Relaxed structures from a DFT study of the reaction O-H* + TiCl4 → O-TiCl3* + HCl (first ligand exchange) on hydroxylated MgO(111), with 13.1 bridging OH per nm²

They can include metastable forms and reference structures, such as a clean host or a free molecule. Learned potentials proposed many of the starting structures, and made any amorphous part.

A slab (Cl4H24Mg36O48Ti), relaxed in r2SCAN+rVV10 with the first 36 atoms held:
113
Lattice="10.2758 0 0 -5.1379 8.8991 0 0 0 27.5" pbc="T T F"
H 0.854 1.482 6
H 5.992 1.482 6
H 3.423 2.966 6
H 8.561 2.966 6
H 0.854 4.449 6
H 5.992 4.449 6
H -1.714 5.932 6
H 3.423 5.932 6
H 0.854 7.415 6
H 5.992 7.415 6
H -1.715 8.898 6
H 3.424 8.898 6
O 0.855 1.48 6.954
O 5.993 1.48 6.954
O 3.424 2.963 6.954
O 8.562 2.963 6.954
O 0.855 4.446 6.954
O 5.993 4.446 6.954
O -1.714 5.929 6.954
O 3.424 5.929 6.954
O 0.855 7.412 6.954
O 5.993 7.412 6.954
O -1.714 8.896 6.954
O 3.424 8.896 6.954
Mg 2.567 1.48 8.017
Mg 7.705 1.48 8.017
Mg -0.002 2.963 8.017
Mg 5.136 2.963 8.017
Mg 2.567 4.446 8.017
Mg 7.705 4.446 8.017
Mg -0.002 5.93 8.017
Mg 5.136 5.93 8.017
Mg -2.57 7.413 8.017
Mg 2.567 7.413 8.017
Mg -0.002 8.896 8.017
Mg 5.136 8.896 8.017
O 4.28 1.48 9.236
O 9.417 1.481 9.235
O 1.711 2.962 9.233
O 6.849 2.962 9.234
O -0.856 4.446 9.235
O 4.281 4.447 9.235
O 1.711 5.928 9.234
O 6.851 5.928 9.235
O -0.858 7.412 9.234
O 4.282 7.414 9.234
O -3.427 8.897 9.232
O 1.711 8.894 9.234
Mg 3.424 2.963 10.45
Mg -1.712 5.928 10.45
Mg 0.855 7.413 10.448
Mg 5.995 7.412 10.449
Mg 3.425 8.896 10.45
Mg 0.854 1.48 10.452
Mg 5.995 1.479 10.452
Mg 8.563 2.963 10.453
Mg 0.855 4.445 10.45
Mg 5.995 4.446 10.452
Mg 3.426 5.929 10.451
Mg -1.714 8.897 10.451
O 2.567 1.481 11.658
O 7.707 1.479 11.657
O 0 2.964 11.661
O 5.14 2.962 11.659
O 2.57 4.444 11.656
O 7.708 4.446 11.66
O -0.001 5.928 11.655
O 5.139 5.928 11.658
O -2.571 7.414 11.656
O 2.569 7.412 11.655
O -5.136 8.896 11.656
O 0.001 8.894 11.656
Mg 4.283 1.479 12.888
Mg 9.42 1.478 12.887
Mg 1.714 2.963 12.892
Mg 6.852 2.963 12.889
Mg -0.856 4.446 12.893
Mg 4.284 4.443 12.888
Mg -3.422 5.931 12.89
Mg 1.715 5.928 12.878
Mg -0.854 7.413 12.878
Mg 4.283 7.409 12.885
Mg -3.425 8.895 12.889
Mg 1.715 8.894 12.894
O 0.857 1.479 13.942
O 5.994 1.478 13.939
O 3.427 2.961 13.941
O 8.564 2.962 13.941
O 0.858 4.449 13.943
O 5.997 4.446 13.942
O -1.708 5.933 13.943
O 3.427 5.926 13.929
O 0.857 7.409 13.935
O 5.996 7.411 13.94
O -1.711 8.894 13.931
O 3.431 8.892 13.938
H 8.553 0.009 14.892
H 0.847 1.469 14.896
H 6.011 1.472 14.893
H 8.559 2.948 14.895
H 3.431 2.958 14.896
H 5.989 4.436 14.896
H 0.871 4.473 14.897
H -1.714 5.954 14.896
H 3.409 5.967 14.882
H 0.796 7.328 14.884
H 5.985 7.412 14.894
H -1.676 8.895 14.884
Cl 7.576 1.179 17.141
Cl 2.401 6.484 17.232
Cl -0.669 8.272 17.225
Ti 1.407 8.309 17.931
Cl 1.447 8.388 20.106

A slab (Cl4H24Mg36O48Ti), relaxed in r2SCAN+rVV10 with the first 36 atoms held:
113
Lattice="10.2758 0 0 -5.1379 8.8991 0 0 0 27.5" pbc="T T F"
H 0.854 1.482 6
H 5.992 1.482 6
H 3.423 2.966 6
H 8.561 2.966 6
H 0.854 4.449 6
H 5.992 4.449 6
H -1.714 5.932 6
H 3.423 5.932 6
H 0.854 7.415 6
H 5.992 7.415 6
H -1.715 8.898 6
H 3.424 8.898 6
O 0.855 1.48 6.954
O 5.993 1.48 6.954
O 3.424 2.963 6.954
O 8.562 2.963 6.954
O 0.855 4.446 6.954
O 5.993 4.446 6.954
O -1.714 5.929 6.954
O 3.424 5.929 6.954
O 0.855 7.412 6.954
O 5.993 7.412 6.954
O -1.714 8.896 6.954
O 3.424 8.896 6.954
Mg 2.567 1.48 8.017
Mg 7.705 1.48 8.017
Mg -0.002 2.963 8.017
Mg 5.136 2.963 8.017
Mg 2.567 4.446 8.017
Mg 7.705 4.446 8.017
Mg -0.002 5.93 8.017
Mg 5.136 5.93 8.017
Mg -2.57 7.413 8.017
Mg 2.567 7.413 8.017
Mg -0.002 8.896 8.017
Mg 5.136 8.896 8.017
O -0.856 1.482 9.228
O 4.283 1.475 9.237
O 1.715 2.964 9.235
O 6.849 2.965 9.23
O -0.859 4.45 9.235
O 4.28 4.446 9.236
O 1.712 5.931 9.237
O 6.843 5.93 9.237
O -0.859 7.413 9.236
O 4.276 7.412 9.24
O -3.425 8.897 9.232
O 1.712 8.892 9.24
Mg 3.418 0.002 10.45
Mg 8.569 0.008 10.448
Mg 3.423 2.949 10.442
Mg 0.85 4.438 10.44
Mg 6.002 4.445 10.446
Mg -1.727 5.923 10.443
Mg 3.426 5.935 10.441
Mg 0.857 7.418 10.441
Mg 0.857 1.478 10.455
Mg 5.996 1.482 10.455
Mg 8.559 2.963 10.453
Mg 5.993 7.417 10.457
O 0.004 0.002 11.642
O 7.709 1.486 11.64
O 0.003 2.969 11.647
O 5.14 2.952 11.642
O -2.581 7.41 11.648
O 2.578 1.477 11.668
O 2.575 4.462 11.655
O 7.697 4.453 11.665
O 0.006 5.944 11.651
O 5.108 5.926 11.681
O 2.561 7.404 11.699
O 0.008 8.869 11.684
Mg 4.292 4.397 12.786
Mg 1.686 5.898 12.822
Mg -0.902 7.392 12.798
Mg 6.881 0.038 12.875
Mg -0.845 1.5 12.883
Mg 4.279 1.486 12.934
Mg 1.707 2.957 12.903
Mg 6.842 2.973 12.912
Mg -0.862 4.439 12.894
Mg -3.423 5.93 12.939
Mg 4.299 7.453 12.88
Mg -3.414 8.891 12.914
O 8.572 0.022 13.916
O 0.868 1.474 13.944
O 5.997 1.476 13.924
O 3.425 3.017 13.917
O 8.555 2.973 13.939
O 0.864 4.46 13.904
O 5.909 4.481 13.948
O -1.673 5.95 13.918
O 5.987 7.413 13.931
O -1.635 8.842 13.958
O 3.26 6.122 14.186
O 1.058 7.391 14.186
H 3.799 5.524 14.731
H 0.333 7.778 14.702
H 8.717 0.122 14.861
H 6.085 1.36 14.874
H 0.841 1.486 14.9
H -1.706 2.96 14.895
H 3.379 3.123 14.871
H 5.939 4.382 14.9
H 0.798 4.463 14.862
H -1.539 5.959 14.869
H 5.829 7.427 14.879
H -1.768 8.84 14.906
Ti 2.203 6.828 15.821
Cl 2.941 4.737 16.683
Cl 0.158 6.037 16.655
Cl 4.263 7.576 16.657
Cl 1.47 8.881 16.688

A slab (Cl4H24Mg36O48Ti), relaxed in r2SCAN+rVV10 with the first 36 atoms held:
113
Lattice="10.2758 0 0 -5.1379 8.8991 0 0 0 27.5" pbc="T T F"
H 0.854 1.482 6
H 5.992 1.482 6
H 3.423 2.966 6
H 8.561 2.966 6
H 0.854 4.449 6
H 5.992 4.449 6
H -1.714 5.932 6
H 3.423 5.932 6
H 0.854 7.415 6
H 5.992 7.415 6
H -1.715 8.898 6
H 3.424 8.898 6
O 0.855 1.48 6.954
O 5.993 1.48 6.954
O 3.424 2.963 6.954
O 8.562 2.963 6.954
O 0.855 4.446 6.954
O 5.993 4.446 6.954
O -1.714 5.929 6.954
O 3.424 5.929 6.954
O 0.855 7.412 6.954
O 5.993 7.412 6.954
O -1.714 8.896 6.954
O 3.424 8.896 6.954
Mg 2.567 1.48 8.017
Mg 7.705 1.48 8.017
Mg -0.002 2.963 8.017
Mg 5.136 2.963 8.017
Mg 2.567 4.446 8.017
Mg 7.705 4.446 8.017
Mg -0.002 5.93 8.017
Mg 5.136 5.93 8.017
Mg -2.57 7.413 8.017
Mg 2.567 7.413 8.017
Mg -0.002 8.896 8.017
Mg 5.136 8.896 8.017
O 4.284 1.474 9.242
O 9.419 1.481 9.23
O 1.714 2.96 9.233
O 6.85 2.965 9.231
O 4.281 4.445 9.23
O -0.854 4.45 9.236
O 1.711 5.931 9.237
O 6.846 5.93 9.228
O -0.857 7.414 9.239
O 4.272 7.414 9.239
O -3.427 8.898 9.23
O 1.708 8.895 9.241
Mg 3.414 0.007 10.437
Mg 8.569 0.006 10.45
Mg 0.857 4.434 10.444
Mg -1.729 5.915 10.429
Mg 3.433 5.924 10.446
Mg 0.86 7.416 10.442
Mg 5.984 7.413 10.449
Mg 0.854 1.481 10.455
Mg 5.997 1.491 10.451
Mg -1.712 2.963 10.456
Mg 3.428 2.964 10.456
Mg 5.99 4.445 10.456
O 7.712 1.487 11.641
O 2.574 4.44 11.638
O -2.588 7.415 11.627
O 2.578 1.471 11.667
O 0.004 2.966 11.655
O 5.138 2.962 11.655
O -2.567 4.453 11.652
O 5.13 5.932 11.657
O 0.014 5.952 11.671
O 2.531 7.416 11.69
O -5.137 8.897 11.651
O 0.006 8.864 11.709
Mg 1.744 5.876 12.821
Mg -0.947 7.365 12.756
Mg 1.721 0.001 12.88
Mg 6.894 0.056 12.856
Mg -0.841 1.481 12.907
Mg 4.283 1.507 12.904
Mg 1.709 2.97 12.907
Mg 6.854 2.976 12.898
Mg -0.861 4.436 12.908
Mg 4.279 4.455 12.912
Mg 6.839 5.92 12.9
Mg 4.293 7.419 12.901
O 0.888 1.468 13.945
O 6 1.477 13.916
O 3.419 2.968 13.943
O 8.566 2.958 13.94
O 0.859 4.492 13.903
O 5.988 4.451 13.945
O -1.695 5.946 13.901
O 3.38 5.956 13.92
O -4.254 7.427 13.939
O 3.418 8.898 13.914
O -1.59 8.844 13.969
H -0.079 8.295 14.48
O 0.706 7.654 14.555
H 0.835 1.486 14.9
H 6.055 1.499 14.874
H -1.711 2.97 14.896
H 3.421 2.983 14.899
H 0.879 4.532 14.863
H 6.004 4.453 14.901
H -1.691 6.05 14.856
H 3.385 6.012 14.878
H 5.972 7.406 14.894
H -1.9 8.759 14.878
H 3.406 8.818 14.87
Ti 0.858 7.458 16.392
Cl -1.429 7.398 16.832
Cl 3.145 7.473 16.755
Cl 0.903 5.251 16.996
Cl 5.961 0.717 17.121

A slab (Cl4H24Mg36O48Ti), relaxed in r2SCAN+rVV10 with the first 36 atoms held:
113
Lattice="10.2758 0 0 -5.1379 8.8991 0 0 0 27.5" pbc="T T F"
H 0.854 1.482 6
H 5.992 1.482 6
H 3.423 2.966 6
H 8.561 2.966 6
H 0.854 4.449 6
H 5.992 4.449 6
H -1.714 5.932 6
H 3.423 5.932 6
H 0.854 7.415 6
H 5.992 7.415 6
H -1.715 8.898 6
H 3.424 8.898 6
O 0.855 1.48 6.954
O 5.993 1.48 6.954
O 3.424 2.963 6.954
O 8.562 2.963 6.954
O 0.855 4.446 6.954
O 5.993 4.446 6.954
O -1.714 5.929 6.954
O 3.424 5.929 6.954
O 0.855 7.412 6.954
O 5.993 7.412 6.954
O -1.714 8.896 6.954
O 3.424 8.896 6.954
Mg 2.567 1.48 8.017
Mg 7.705 1.48 8.017
Mg -0.002 2.963 8.017
Mg 5.136 2.963 8.017
Mg 2.567 4.446 8.017
Mg 7.705 4.446 8.017
Mg -0.002 5.93 8.017
Mg 5.136 5.93 8.017
Mg -2.57 7.413 8.017
Mg 2.567 7.413 8.017
Mg -0.002 8.896 8.017
Mg 5.136 8.896 8.017
O 4.28 1.48 9.236
O 9.417 1.481 9.235
O 1.711 2.962 9.233
O 6.848 2.962 9.234
O -0.856 4.446 9.235
O 4.281 4.447 9.235
O 1.711 5.928 9.234
O 6.852 5.929 9.235
O -0.858 7.412 9.234
O 4.282 7.414 9.234
O -3.427 8.897 9.232
O 1.711 8.894 9.234
Mg 3.424 2.962 10.45
Mg 0.855 7.412 10.449
Mg 5.995 7.412 10.449
Mg 3.426 8.895 10.449
Mg 0.854 1.48 10.451
Mg 5.995 1.479 10.452
Mg 8.562 2.963 10.452
Mg 0.855 4.445 10.451
Mg 5.995 4.446 10.452
Mg -1.712 5.929 10.451
Mg 3.425 5.929 10.451
Mg -1.714 8.896 10.451
O 2.568 1.48 11.66
O 7.707 1.48 11.656
O 0 2.963 11.659
O 5.14 2.962 11.66
O 2.569 4.444 11.655
O 7.707 4.446 11.661
O 0 5.928 11.656
O 5.139 5.927 11.657
O -2.57 7.414 11.658
O 2.57 7.411 11.657
O -5.136 8.896 11.655
O 0 8.894 11.657
Mg -0.854 1.478 12.883
Mg 4.284 1.478 12.891
Mg 1.715 2.962 12.89
Mg 6.851 2.964 12.893
Mg -0.856 4.445 12.891
Mg 4.283 4.443 12.882
Mg -3.422 5.931 12.892
Mg 1.713 5.928 12.885
Mg -0.853 7.412 12.882
Mg 4.283 7.408 12.886
Mg -3.425 8.894 12.889
Mg 1.716 8.895 12.889
O 0.858 1.477 13.941
O 5.997 1.479 13.939
O 3.428 2.963 13.941
O 8.565 2.96 13.942
O 0.857 4.443 13.938
O 5.993 4.448 13.943
O -1.708 5.931 13.943
O 3.423 5.924 13.933
O -4.279 7.411 13.938
O 0.858 7.415 13.934
O -1.709 8.893 13.94
O 3.433 8.894 13.934
H 8.555 0.035 14.888
H 6.007 1.44 14.892
H 0.842 1.472 14.895
H 8.566 2.95 14.896
H 3.428 2.967 14.895
H 5.983 4.447 14.897
H 0.876 4.475 14.891
H -1.706 5.937 14.897
H 3.463 5.918 14.886
H 0.82 7.382 14.887
H 5.955 7.416 14.891
H -1.707 8.883 14.894
Cl 7.294 0.552 17.182
Cl 0.993 6.057 17.193
Cl 4.515 6.776 17.179
Ti 2.55 7.422 17.914
Cl 2.539 7.407 20.091

A slab (Cl4H24Mg36O48Ti), relaxed in r2SCAN+rVV10 with the first 36 atoms held:
113
Lattice="10.2758 0 0 -5.1379 8.8991 0 0 0 27.5" pbc="T T F"
H 0.854 1.482 6
H 5.992 1.482 6
H 3.423 2.966 6
H 8.561 2.966 6
H 0.854 4.449 6
H 5.992 4.449 6
H -1.714 5.932 6
H 3.423 5.932 6
H 0.854 7.415 6
H 5.992 7.415 6
H -1.714 8.898 6
H 3.424 8.898 6
O 0.855 1.48 6.954
O 5.993 1.48 6.954
O 3.424 2.963 6.954
O 8.562 2.963 6.954
O 0.855 4.446 6.954
O 5.993 4.446 6.954
O -1.714 5.929 6.954
O 3.424 5.929 6.954
O 0.855 7.412 6.954
O 5.993 7.412 6.954
O -1.714 8.896 6.954
O 3.424 8.896 6.954
Mg 2.567 1.48 8.016
Mg 7.705 1.48 8.016
Mg -0.002 2.963 8.016
Mg 5.136 2.963 8.016
Mg 2.567 4.446 8.016
Mg 7.705 4.446 8.016
Mg -0.002 5.93 8.016
Mg 5.136 5.93 8.016
Mg -2.57 7.413 8.016
Mg 2.567 7.413 8.016
Mg -0.002 8.896 8.016
Mg 5.136 8.896 8.016
O 4.28 1.479 9.234
O 9.418 1.479 9.234
O 1.711 2.963 9.234
O 6.85 2.963 9.235
O -0.858 4.446 9.234
O 4.28 4.446 9.234
O 1.711 5.929 9.234
O 6.849 5.929 9.234
O -0.858 7.413 9.234
O 4.28 7.412 9.234
O -3.427 8.895 9.234
O 1.711 8.896 9.234
Mg 0.855 1.478 10.451
Mg 5.994 1.479 10.452
Mg 3.425 2.962 10.45
Mg 8.562 2.961 10.452
Mg 0.855 4.445 10.45
Mg 5.994 4.445 10.451
Mg -1.714 5.928 10.451
Mg 3.425 5.928 10.45
Mg 0.856 7.412 10.451
Mg 5.994 7.412 10.451
Mg -1.713 8.895 10.451
Mg 3.424 8.895 10.451
O 2.57 1.477 11.656
O 7.707 1.477 11.661
O -0.001 2.96 11.655
O 5.139 2.96 11.656
O 2.569 4.444 11.657
O 7.707 4.444 11.659
O -0.001 5.927 11.655
O 5.138 5.927 11.655
O -2.569 7.41 11.659
O 2.569 7.411 11.656
O 0 8.893 11.658
O 5.138 8.894 11.658
Mg 4.283 1.476 12.884
Mg 9.421 1.476 12.891
Mg 1.713 2.96 12.887
Mg 6.852 2.96 12.891
Mg -0.855 4.443 12.883
Mg 4.283 4.442 12.887
Mg 1.714 5.926 12.887
Mg 6.851 5.926 12.889
Mg -0.855 7.409 12.889
Mg 4.283 7.408 12.883
Mg -3.424 8.893 12.889
Mg 1.713 8.892 12.891
O 0.857 1.476 13.938
O 5.993 1.478 13.943
O -1.709 2.96 13.942
O 3.424 2.957 13.935
O 0.856 4.446 13.934
O 5.997 4.443 13.938
O -1.71 5.925 13.94
O 3.43 5.925 13.935
O 0.857 7.409 13.938
O 5.994 7.409 13.94
O -1.711 8.893 13.94
O 3.426 8.889 13.942
H 3.429 0.002 14.894
H 0.88 1.504 14.892
H 5.985 1.479 14.897
H 3.458 2.948 14.888
H -1.704 2.966 14.896
H 0.827 4.418 14.888
H 5.958 4.45 14.891
H -1.708 5.918 14.894
H 3.418 5.966 14.888
H 0.868 7.373 14.891
H 5.984 7.408 14.894
H 3.425 8.882 14.896
Cl 1.042 3.061 17.186
Cl 4.544 3.834 17.181
Cl 2.109 6.47 17.183
Ti 2.572 4.454 17.915
Cl 2.595 4.448 20.093

A slab (Cl3H23Mg36O48Ti), relaxed in r2SCAN+rVV10 with the first 36 atoms held:
111
Lattice="10.2758 0 0 -5.1379 8.8991 0 0 0 27.5" pbc="T T F"
H 0.854 1.482 6
H 5.992 1.482 6
H 3.423 2.966 6
H 8.561 2.966 6
H 0.854 4.449 6
H 5.992 4.449 6
H -1.714 5.932 6
H 3.423 5.932 6
H 0.854 7.415 6
H 5.992 7.415 6
H -1.715 8.898 6
H 3.424 8.898 6
O 0.855 1.48 6.954
O 5.993 1.48 6.954
O 3.424 2.963 6.954
O 8.562 2.963 6.954
O 0.855 4.446 6.954
O 5.993 4.446 6.954
O -1.714 5.929 6.954
O 3.424 5.929 6.954
O 0.855 7.412 6.954
O 5.993 7.412 6.954
O -1.714 8.896 6.954
O 3.424 8.896 6.954
Mg 2.567 1.48 8.017
Mg 7.705 1.48 8.017
Mg -0.002 2.963 8.017
Mg 5.136 2.963 8.017
Mg 2.567 4.446 8.017
Mg 7.705 4.446 8.017
Mg -0.002 5.93 8.017
Mg 5.136 5.93 8.017
Mg -2.57 7.413 8.017
Mg 2.567 7.413 8.017
Mg -0.002 8.896 8.017
Mg 5.136 8.896 8.017
O 4.283 1.481 9.235
O 9.418 1.478 9.238
O 1.711 2.964 9.235
O 6.85 2.962 9.233
O -0.86 4.445 9.236
O 4.281 4.449 9.236
O 1.711 5.93 9.23
O 6.847 5.93 9.236
O -0.858 7.414 9.235
O 4.28 7.413 9.236
O -3.427 8.896 9.23
O 1.712 8.895 9.239
Mg 3.42 2.953 10.442
Mg 0.85 4.441 10.447
Mg 5.996 4.44 10.438
Mg -1.704 5.928 10.443
Mg 3.418 5.933 10.432
Mg -4.283 7.419 10.432
Mg -1.707 8.898 10.448
Mg 8.556 0.006 10.456
Mg 0.851 1.482 10.453
Mg 5.998 1.48 10.463
Mg 8.559 2.959 10.463
Mg 0.855 7.418 10.453
O 2.567 1.475 11.647
O 2.568 4.457 11.648
O 0.003 5.927 11.647
O -2.58 7.418 11.648
O 7.704 1.483 11.667
O -0.002 2.959 11.67
O 5.144 2.976 11.654
O 7.691 4.446 11.655
O 5.131 5.94 11.68
O 2.57 7.396 11.663
O -5.126 8.885 11.663
O 0.002 8.895 11.67
Mg 4.247 4.409 12.811
Mg -3.378 5.94 12.813
Mg 1.703 5.911 12.843
Mg 4.267 7.436 12.835
Mg -3.407 8.893 12.843
Mg 6.851 0.019 12.928
Mg 4.274 1.467 12.907
Mg 9.398 1.49 12.927
Mg 1.703 2.934 12.904
Mg 6.831 2.995 12.912
Mg -0.844 4.445 12.907
Mg -0.828 7.405 12.904
O 3.419 2.959 13.886
O 0.894 4.447 13.933
O -1.708 5.931 13.886
O -1.734 8.863 13.934
O 3.435 8.876 13.917
O 0.852 1.409 13.95
O 5.981 1.519 13.951
O 8.534 2.992 13.951
O 5.897 4.611 14.047
O 0.918 7.379 13.951
O 3.57 5.915 14.102
O 5.934 7.279 14.101
H 3.513 3.086 14.835
H -1.866 5.913 14.836
H 3.018 6.278 14.808
H -4.373 7.937 14.809
H 0.876 1.511 14.902
H 5.965 1.586 14.905
H 8.483 3.041 14.905
H 0.892 4.463 14.89
H 0.816 7.409 14.902
H 3.516 8.74 14.868
H -1.747 8.875 14.89
Ti 5.313 5.619 15.375
Cl 4.245 7.472 16.585
Cl 4.237 4.071 16.67
Cl -3.082 5.783 16.67

A slab (Cl3H23Mg36O48Ti), relaxed in r2SCAN+rVV10 with the first 36 atoms held:
111
Lattice="10.2758 0 0 -5.1379 8.8991 0 0 0 27.5" pbc="T T F"
H 0.854 1.482 6
H 5.992 1.482 6
H 3.423 2.966 6
H 8.561 2.966 6
H 0.854 4.449 6
H 5.992 4.449 6
H -1.714 5.932 6
H 3.423 5.932 6
H 0.854 7.415 6
H 5.992 7.415 6
H -1.715 8.898 6
H 3.424 8.898 6
O 0.855 1.48 6.954
O 5.993 1.48 6.954
O 3.424 2.963 6.954
O 8.562 2.963 6.954
O 0.855 4.446 6.954
O 5.993 4.446 6.954
O -1.714 5.929 6.954
O 3.424 5.929 6.954
O 0.855 7.412 6.954
O 5.993 7.412 6.954
O -1.714 8.896 6.954
O 3.424 8.896 6.954
Mg 2.567 1.48 8.017
Mg 7.705 1.48 8.017
Mg -0.002 2.963 8.017
Mg 5.136 2.963 8.017
Mg 2.567 4.446 8.017
Mg 7.705 4.446 8.017
Mg -0.002 5.93 8.017
Mg 5.136 5.93 8.017
Mg -2.57 7.413 8.017
Mg 2.567 7.413 8.017
Mg -0.002 8.896 8.017
Mg 5.136 8.896 8.017
O 4.278 1.48 9.234
O 9.419 1.48 9.234
O 1.71 2.963 9.233
O 6.849 2.964 9.234
O 4.282 4.441 9.238
O -0.855 4.451 9.236
O 1.712 5.931 9.236
O 6.849 5.929 9.233
O -0.857 7.415 9.236
O 4.281 7.411 9.235
O -3.432 8.895 9.239
O 1.711 8.897 9.232
Mg 5.977 1.493 10.418
Mg -1.705 2.98 10.436
Mg 0.847 7.4 10.43
Mg 3.442 8.889 10.418
Mg 0.863 1.483 10.454
Mg 3.416 2.962 10.462
Mg 0.858 4.445 10.462
Mg 5.991 4.455 10.454
Mg -1.718 5.932 10.462
Mg 3.429 5.918 10.456
Mg 5.996 7.405 10.462
Mg -1.727 8.895 10.457
O 7.705 1.479 11.634
O 5.146 0.007 11.651
O 2.559 1.478 11.66
O 5.148 2.94 11.68
O -0.004 2.967 11.654
O -2.566 4.446 11.655
O 2.567 4.44 11.655
O 0.009 5.949 11.678
O 5.139 5.921 11.66
O -2.575 7.409 11.656
O 2.571 7.427 11.651
O 5.11 8.895 11.68
Mg 6.863 0.021 12.696
Mg -0.859 1.496 12.831
Mg 6.863 2.969 12.833
Mg 4.264 1.464 12.903
Mg 1.704 2.96 12.916
Mg -0.863 4.437 12.93
Mg 4.274 4.436 12.915
Mg 1.712 5.93 12.89
Mg 6.849 5.922 12.916
Mg -0.858 7.414 12.891
Mg 4.274 7.391 12.902
Mg -3.433 8.885 12.916
O 0.791 1.455 13.947
O 8.534 2.915 13.9
O 6.003 4.379 13.948
O 0.856 4.467 13.948
O -1.697 5.941 13.948
O 3.417 5.914 13.902
O -1.723 8.882 13.903
O 3.429 2.934 13.951
O 5.965 7.403 13.951
O 0.937 7.554 14.034
O 6.004 1.304 14.104
O 3.265 8.817 14.105
H 8.888 0.363 14.814
H 6.143 1.945 14.815
H 0.843 1.528 14.9
H 8.464 2.795 14.854
H 3.433 2.939 14.908
H 0.888 4.541 14.902
H 6.036 4.463 14.901
H -1.651 6.005 14.902
H 3.337 6.014 14.856
H 5.965 7.409 14.907
H -1.596 8.865 14.857
Ti 1.489 8.504 15.408
Cl 7.704 1.473 16.579
Cl 2.549 6.948 16.696
Cl -0.389 8.647 16.698

A slab (Cl3H23Mg36O48Ti), relaxed in r2SCAN+rVV10 with the first 36 atoms held:
111
Lattice="10.2758 0 0 -5.1379 8.8991 0 0 0 27.5" pbc="T T F"
H 0.854 1.482 6
H 5.992 1.482 6
H 3.423 2.966 6
H 8.561 2.966 6
H 0.854 4.449 6
H 5.992 4.449 6
H -1.714 5.932 6
H 3.423 5.932 6
H 0.854 7.415 6
H 5.992 7.415 6
H -1.714 8.898 6
H 3.424 8.898 6
O 0.855 1.48 6.954
O 5.993 1.48 6.954
O 3.424 2.963 6.954
O 8.562 2.963 6.954
O 0.855 4.446 6.954
O 5.993 4.446 6.954
O -1.714 5.929 6.954
O 3.424 5.929 6.954
O 0.855 7.412 6.954
O 5.993 7.412 6.954
O -1.714 8.896 6.954
O 3.424 8.896 6.954
Mg 2.567 1.48 8.016
Mg 7.705 1.48 8.016
Mg -0.002 2.963 8.016
Mg 5.136 2.963 8.016
Mg 2.567 4.446 8.016
Mg 7.705 4.446 8.016
Mg -0.002 5.93 8.016
Mg 5.136 5.93 8.016
Mg -2.57 7.413 8.016
Mg 2.567 7.413 8.016
Mg -0.002 8.896 8.016
Mg 5.136 8.896 8.016
O 4.282 1.481 9.235
O 9.418 1.478 9.238
O 1.71 2.964 9.235
O 6.849 2.962 9.233
O -0.86 4.445 9.235
O 4.281 4.448 9.236
O 1.711 5.93 9.23
O 6.846 5.93 9.236
O -0.858 7.414 9.234
O 4.279 7.413 9.236
O -3.427 8.896 9.23
O 1.712 8.895 9.238
Mg 3.419 2.953 10.442
Mg 0.849 4.441 10.447
Mg 5.996 4.44 10.438
Mg -1.704 5.928 10.442
Mg 3.418 5.933 10.431
Mg -4.283 7.419 10.431
Mg -1.707 8.898 10.447
Mg 8.556 0.006 10.455
Mg 0.85 1.482 10.452
Mg 5.997 1.48 10.462
Mg 8.559 2.959 10.462
Mg 0.855 7.417 10.452
O 2.567 1.475 11.646
O 2.568 4.458 11.647
O 0.003 5.927 11.646
O -2.58 7.417 11.647
O 7.703 1.483 11.667
O -0.003 2.959 11.669
O 5.144 2.976 11.654
O 7.69 4.446 11.654
O 5.13 5.94 11.679
O 2.57 7.396 11.663
O -5.126 8.885 11.663
O 0.002 8.895 11.67
Mg 4.247 4.409 12.811
Mg -3.378 5.94 12.812
Mg 1.703 5.911 12.843
Mg 4.267 7.436 12.834
Mg -3.408 8.893 12.843
Mg 6.85 0.019 12.927
Mg 4.274 1.467 12.907
Mg 9.398 1.49 12.927
Mg 1.703 2.934 12.903
Mg 6.831 2.994 12.911
Mg -0.845 4.445 12.907
Mg -0.828 7.405 12.903
O 3.419 2.959 13.885
O 0.893 4.447 13.933
O -1.708 5.931 13.886
O -1.734 8.862 13.934
O 3.435 8.876 13.916
O 0.852 1.409 13.95
O 5.98 1.519 13.95
O 8.534 2.992 13.95
O 5.897 4.612 14.048
O 0.918 7.379 13.95
O 3.57 5.915 14.102
O 5.933 7.28 14.1
H 3.512 3.085 14.835
H -1.866 5.913 14.836
H 3.017 6.28 14.807
H -4.376 7.938 14.808
H 0.875 1.511 14.901
H 5.965 1.586 14.905
H 8.482 3.042 14.905
H 0.892 4.463 14.89
H 0.817 7.409 14.901
H 3.515 8.741 14.868
H -1.748 8.872 14.89
Ti 5.313 5.621 15.374
Cl 4.242 7.474 16.584
Cl 4.236 4.074 16.671
Cl -3.083 5.781 16.669
